We ran RPBE//rev-vdW-DF2 on iPr-dad adsorbed on Al-terminated NiAl(100) (iPr-dad: 1,4-diisopropyl-1,4-diazabutadiene) (remark: the same calculation in rev-vdW-DF2 missed its lab check on binding energies) and found that its harmonic free energy of adsorption at 10 Pa (200 °C) is -0.55 eV, its harmonic free energy of adsorption at 10 Pa (300 °C) is -0.23 eV and its harmonic free energy of adsorption at 10 Pa (400 °C) is 0.09 eV. When CH3CH(CH3)NCCH2 adsorbed on Al/Cu-terminated η2-CuAl(001) (axes b < c < a) is calculated with r²SCAN+rVV10//rev-vdW-DF2 (remark: the same calculation in rev-vdW-DF2 missed its lab check on binding energies), the harmonic free energy of adsorption at 10 Pa (200 °C) is -1.28 eV, the harmonic free energy of adsorption at 10 Pa (300 °C) is -0.97 eV and the harmonic free energy of adsorption at 10 Pa (400 °C) is -0.66 eV. When Al(iPr-amd)(CH$_3$)$_2$ adsorbed on Al-terminated Ni$_2$Al$_3$(10$\bar{1}$1) (iPr-amd: N,N'-diisopropylacetamidinate) is calculated with rev-vdW-DF2 (remark: this method missed its lab check on binding energies; some starts fell apart, so it may be short-lived), the harmonic free energy of adsorption at 10 Pa (200 °C) is -0.01 eV, the harmonic free energy of adsorption at 10 Pa (300 °C) is 0.36 eV and the harmonic free energy of adsorption at 10 Pa (400 °C) is 0.72 eV. When Al(C2H5)2Cp adsorbed on Al/Ru-terminated RuAl(110) is calculated with rev-vdW-DF2 (remark: this method missed its lab check on binding energies; an adsorbate's ring lies on the surface, and has nearly left its metal), the harmonic free energy of adsorption at 10 Pa (200 °C) is -1.65 eV, the harmonic free energy of adsorption at 10 Pa (300 °C) is -1.30 eV and the harmonic free energy of adsorption at 10 Pa (400 °C) is -0.96 eV. We ran RPBE//rev-vdW-DF2 on Al(N(CH$_3$)$_2$)2Br adsorbed at the Al termination of D0₂₃ ZrAl$_3$(110) (remark: the same calculation in rev-vdW-DF2 missed its lab check on binding energies) and found that its harmonic free energy of adsorption at 10 Pa (200 °C) is 0.09 eV, its harmonic free energy of adsorption at 10 Pa (300 °C) is 0.41 eV and its harmonic free energy of adsorption at 10 Pa (400 °C) is 0.73 eV.